DFT results

CoAu2Zn5 [I4/mmm] | r²SCAN | atomic volume: 14 Å3/atom